According to RPBE//rev-vdW-DF2, splitting of Al(CH3)ClI* into AlClI* and CH3* on Al-terminated γ-TiAl(110) has a forward barrier Ea,fwd, referenced to the adsorbed reactant of 0.35 eV and an Ea,app (from the gas-phase reactant) of -0.64 eV.
According to HSE06 at r²SCAN's lattice, the complex formed by Cl on the C site and vanadium on the Si site in 4H-SiC (4H polytype, charge -1, Cs symmetry, atom: the defect's Cl, with 3 Si and 1 V as neighbours) has an Einstein wavenumber ν̃_E in the stiffest direction with the remaining atoms held fixed of 309 cm⁻¹.
According to PBE0-D3(BJ)//ωB97X-D3(BJ), S⁻ production from gas-phase SCl by electron attachment with Cl atom loss (remark: not checked against measurements) has a 0 K thermochemical limit for the reaction of 0.97 eV.
According to DFT (PBEsol), polar orthorhombic Hf0.5Zr0.5O2 (S.G. 29, Pca21), 3.12% O site vacancies, uncompensated (stress-free, one quasi-random Hf16Zr16O62 cell) (remark: not checked against measurements) has an average low-frequency dielectric constant at constant strain of 24.2, an ε∞ (mean) of 5.81, a κ along the long axis a (static, fixed strain) of 21.6, a κ along b (static, fixed strain) of 26.4 and a static k value along the polar c axis at fixed strain of 24.4.
According to ωB97M(2)//PBE0-D3(BJ), the gas-phase reaction Al(Me-amd)(CH3)2 → Al(CH3NC(CH2)NCH3)(CH3) + CH4 (Me-amd: N,N'-dimethylacetamidinate) (remark: not checked against measurements) has a heat of reaction, ΔH, at 298 K of 133.9 kJ mol⁻¹.
At the RPBE//rev-vdW-DF2 level, CH3CH2CH3 on the Sc/Si-terminated ScSi(010) surface (c < a < b setting) (remark: the same calculation in rev-vdW-DF2 missed its lab check; the program warned about an electronic state) shows a surface binding energy of the adsorbate, Eb (negative if bound) of 0.14 eV and a formation energy relative to CH4(g) and H2(g) of 1.74 eV.
According to DFT (r2SCAN), an In atom (bonded to 5 O; 3.95 Å from the defect) at an O vacancy (charge +2; the missing O was bonded to 2 In, 1 Ga and 1 Zn; nearest metals In at 2.0 Å, Zn at 2.3 Å, Ga at 2.3 Å, In at 2.7 Å and In at 3.4 Å) in amorphous InGaZnO_x (In/Ga/Zn molar ratio 4/2/3) (remark: not checked against measurements; a learned potential made the glass; the structure isn't a minimum in HSE06; without the cell's charged background, about 0.2 eV higher per unit of positive charge; with the core hole its sign may differ) has an initial-state In 1s core-level binding energy shift relative to the In average in the defect-free film of 0.16 eV and an initial-state chemical shift of the In 1s XPS binding energy from the same atom's defect-free value of 0.04 eV.
According to B2GP-PLYP-D3(BJ)//ωB97X-D3(BJ), the gas-phase dissociation IrCp(py) → IrCp + pyridine (py: pyridine) (remark: not checked against measurements) has a bond cleavage energy at 0 K of 3.90 eV.
According to r²SCAN+rVV10, polar orthorhombic (Pca21) ZrO2 ((111) film at +3% biaxial strain, uniform polarization reversal through the tetragonal structure) (remark: the tetragonal structure is no minimum here, so the path may pass by others) has a V‡ per cation site of 34.83 Å3 and a theoretical VBM–CBM gap (at the transition state) of 4.54 eV.
According to LDA on r²SCAN+rVV10 geometries, a cubic-derived (Fm-3m) HfO2 (110) film with 8 layers of metal ions and vacuum on both sides (bare) (remark: not checked against measurements) has a total energy of the corresponding bulk phase relative to the bulk m-phase (P21/c) of 166.0 meV per cation.
According to LAK on r²SCAN geometries, SnO2 (P42/mnm) with Mo on 3.12% of the Sn sites (8.6×10²⁰ cm⁻³) (periodic array of neutral dopants, at the undoped r2SCAN lattice, no spin-orbit coupling) (remark: the same calculation in HSE06 missed its lab check; other states lie between the host-like edges) has a theoretical shift in bandgap energy from the undoped to the doped crystal (host-like band edges) of 0.103 eV.
According to PBE0-D3(BJ)/SMD//B3LYP-D4 with no outer waters, [Ru(H2O)6]^3+ + C2H3N <=> [Ru(C2H3N)(H2O)5]^3+ + H2O (aqueous) (ligand, in any protonation state: acetonitrile) (remark: the same calculation in ωB97M-V/SMD missed its lab check; the method's mean absolute error on like measurements is 8.8 log units) has a log10 K_assoc at T = 25 °C of 6.4.
At the ωB97M-V//r²SCAN+rVV10 level, the reaction PH3 → PH2* + H* (with the H going to the surface's O) on non-crystalline Al2O3 with 7.2 surface OH groups per square nanometer (1.11 nm² cell) (remark: r2SCAN+rVV10 missed its lab check on barriers; includes a surface proton's move; one patch of a glass that a learned potential made; other bonds change too; the slab has a lower form) shows an ETS − EIS, with the adsorbed state as initial state (IS) of 1.48 eV.
According to transition-state theory on RPBE//r²SCAN+rVV10, the reaction SiH3CH3(g) → SiH2CH3* + H* (dissociative adsorption) at the two atoms of one dimer (bare Si and bare Si) on clean Si(001)-2×1 at an in-plane strain of +3.0% (2.51 nm² cell) (remark: r2SCAN+rVV10 missed its lab check on barriers) has a base-10 logarithm of the per-site rate (s⁻¹, per free site) of barrier crossing from the gas at 1 Torr and 400 °C of 0.0, a base-10 logarithm of the per-site rate (s⁻¹, per free site) of barrier crossing from the gas at 1 Torr and 600 °C of 0.4, a base-10 logarithm of the per-site rate (s⁻¹, per free site) of barrier crossing from the gas at 1 Torr and 800 °C of 0.8 and a base-10 logarithm of the per-site rate (s⁻¹, per free site) of barrier crossing from the gas at 1 Torr and 1000 °C of 1.0.
According to r²SCAN-D4//ωB97X-D3(BJ), the gas-phase silylation Ir(acac)(CO)2 + SiHCl3 → Ir(SiCl3)(CO)2 + Hacac (Hacac: acetylacetone (enol), acac: acetylacetonate) (remark: not checked against measurements) has an enthalpy change at 298 K from the separated reactants to the singlet activated complex of step 1 of 2 of 50.4 kJ mol⁻¹.
According to LAK + Landauer transport, the fcc Ir(111) / C40 TaSi2(0001) junction (listed from the bottom up, matched at 3:1 surface cells, strained by up to 0.7%, close-packed rows parallel) (remark: the same calculation in r2SCAN missed its lab check on sharp joins of pure metals; an idealized interface) has an AR of 2.43 fΩ m², a mean electron reflectivity seen from the lower Ir of 87.0 %, a mean electron reflection probability for incidence from the upper TaSi2 of 29.9 % and a Landauer conductance per unit area of 0.2401 ×10¹⁵ S/m².
At the hybrid DFT (HSE06) level, V-doped m-ZrO2 (space group P21/c), 12.5% V and 3.12% charge-compensating vacancies on the cation sites (stress-free, one quasi-random Zr27V4O64 cell) shows an average low-frequency dielectric constant at constant strain of 21.7, a lowest principal static dielectric constant at constant strain of 17.8, a median principal value of the static relative permittivity tensor, constant strain of 22.6 and a largest principal static dielectric constant at fixed strain of 24.7.
At the r²SCAN-D4/SMD//B3LYP-D4 level, H3PO4-assisted hydrolysis of the Si–O bond in the silicon oxynitride cluster model SiF3-OSi(NH2)3 in aqueous solution (3 further explicit waters, etchant at 1 mol/L, associative path) (remark: this method missed its lab check) shows a ΔG(TS5) vs. separated reactants (H transfer, 25 °C) of -8.1 kJ mol⁻¹, a ΔG for forming the fifth intermediate, an adduct, from the separate reactants at 25 °C of -11.8 kJ mol⁻¹, a ΔG(TS6, Si–O cleavage) vs. separated reactants at 25 °C of -2.3 kJ mol⁻¹ and a ΔG of the product complex vs. separated reactants (25 °C) of -29.3 kJ mol⁻¹.
At the PBE0-D3(BJ)/SMD//B3LYP-D4 with no outer waters and a literature proton hydration energy level, the aqueous equilibrium [Ge(C4H4O6)(OH)3(H2O)]⁻ ⇌ [Ge(C4H3O6)(OH)3]²⁻ + H2O + H⁺ (ligand, in any protonation state: L-tartrate) (remark: the same calculation in ωB97M-V/SMD missed its lab check; the method's mean absolute error on like measurements is 4.1 log units) shows an acid dissociation constant (pKa) at 25 °C of 1.8.
According to rev-vdW-DF2, AlF2 adsorbed on the W(110) surface has a total net Bader charge summed over the adsorbate atoms of 0.06 e, a change in work function due to adsorption of one adsorbate per 1.14 nm² of 0.53 eV and an ω_max of the adsorbate (harmonic) of 816 cm⁻¹.
According to LAK on r²SCAN geometries, a Ga atom (bonded to 4 O; 2.45 Å from the defect) at an O vacancy holding two H (charge +2; as one H on metal and a hydroxyl; the missing O was bonded to 2 In and 1 Ga; nearest metals Ga at 1.7 Å, In at 2.0 Å, In at 2.4 Å, Ga at 3.3 Å and Zn at 3.8 Å) in amorphous InGaZnO4 of low density (4.75 g/cm³) (remark: such values missed their lab check; a learned potential made the glass) has a quadrupole interaction constant C_Q of the ⁷¹Ga nucleus of 14.5 MHz.
At the DFT (r2SCAN) level, an In atom (bonded to 6 O at 2.11 to 2.35 Å) in amorphous InGaZnO_x (In/Ga/Zn molar ratio 3/1/1) (defect-free, quenched sample 3) (remark: such values missed their lab check, which had only other elements; a learned potential made the glass) shows a ¹¹⁵In quadrupole coupling C_Q (eQV_zz/h) of 168 MHz and a η (EFG) of 0.69.
At the r²SCAN-D4//ωB97X-D3(BJ) level, the gas-phase ion-pair formation e⁻ + AlH(OSiH3) → Al(OSiH3)⁺ + H⁻ + e⁻ (remark: not checked against measurements) shows a 0 K thermochemical limit for the reaction of 9.66 eV.
At the r²SCAN-D4/SMD//B3LYP-D4 level, the reaction of the NH2O⁻ anion with Si(OSiH3)F2–OSiH3 (model compound for SiO2) that cleaves the Si–O linkage in water (3 further explicit waters, etchant at 1 mol/L, associative path) (remark: this method missed its lab check) shows a ΔG of the product complex vs. separated reactants (25 °C) of -36.5 kJ mol⁻¹.
At the hybrid DFT (HSE06) level, t-phase Hf0.5Zr0.5O2 (space group P42/nmc) with 3.12 cation% Ga and 3.12 cation% Ta (stress-free, one quasi-random Hf15Zr15GaTaO64 cell) (remark: not checked against measurements) shows a theoretical VBM–CBM gap (counting any defect levels) of 5.65 eV.
At the DFT (r2SCAN) level, an O atom (neighbours Ga at 1.86 Å (which has 4 O), Ga at 1.93 Å (3 O), Zn at 1.93 Å (4 O); 2.73 Å from the defect) at an O vacancy (charge +1; the missing O was bonded to 2 Ga and 1 Zn; nearest metals Ga at 1.7 Å, Zn at 2.6 Å, Zn at 3.1 Å, Ga at 3.2 Å and Zn at 3.5 Å) in amorphous InGaZnO_x (In/Ga/Zn molar ratio 1/3/6) (remark: a learned potential made the glass; this form is never the stable one in HSE06) shows an atomic s spin population ρs in the PAW sphere of 0.009 electrons and a np↑ − np↓ within the atomic PAW sphere of 0.038 electrons.
At the RPBE level, TaN [P-6m2] (WC-type structure, under a constant hydrostatic pressure of 4 GPa, in shear on (0001) along [1-100], other stresses relaxed, stress and strain counted from the hydrostatic state) (remark: not checked against measurements) shows an ideal shear strength (ISS) taken as the first peak in true stress of 26.2 GPa and an engineering shear strain γ at the ideal shear strength of 15.4 %.
At the r²SCAN on r²SCAN+rVV10 geometries level, an O atom (in C5H9O2; bonded to H and C; donating an H bond to O) of reacted acetylacetone (enol) (turned into C5H9O2 (with H from the slab, on Si)) on Si0.5Ge0.5(100)-(2×1) slab whose dimer atoms each carry one H (coverage 0.82 per nm²) (remark: one random arrangement of the alloy; other products may be lower) shows an atoms-in-molecules (AIM) charge on O in the ground state of -1.24 e, a final-state Bader charge of O, including the core-hole charge of -0.74 e and a Bader electrons gained by the adsorbate upon core-hole creation (overestimates the charge transfer) of 0.12.
At the PBE0-D3(BJ)//ωB97X-D3(BJ) level, the product complex of the gas-phase ligand exchange Al(N(CH3)2)3 + BH3 → AlH(N(CH3)2)2 + BH2N(CH3)2 (singlet) (remark: not checked against measurements) shows a ΔH_298 with respect to the isolated reactants of -255.3 kJ mol⁻¹.
At the r²SCAN+rVV10 on rescaled rev-vdW-DF2 geometries level, Mg_Ni in NiSi(111) (Ni/Si-terminated, site depth 0.5 Å) (axes b < a < c) (remark: the same calculation in rev-vdW-DF2 missed its lab check on pure metals; a host atom moved far off its site) shows a Mg_Ni defect formation energy (μ_Mg from solid Mg, μ_Ni from ferromagnetic bulk Ni) of 0.24 eV and an energy of segregation from the corresponding site 4.0 Å deep to this site (negative if favorable) of -2.46 eV.
According to HSE06 on r²SCAN geometries, the recoil ejection of Se from the surface of monolayer of WSe2 (kick 25° from the outward normal at a random open azimuth to the Se atom, which has 3 Se-W bonds to the surface and is outermost, 1.51 nm² cell at 0 K) (remark: not checked against measurements) has an energy cost of removing a neutral selenium atom with all atomic positions fixed of 5.90 eV.
At the r²SCAN+rVV10 level, layered hexagonal AlN co-doped with 8.33 cat% Mg and 8.33 cat% Ti, held flat (clamped to the wurtzite phase's (0001) plane at -3% biaxial strain, one quasi-random Al40Mg4Ti4N48 cell) shows an effective coordination number of N of 3.3 and a mean bond length around N of 1.780 Å.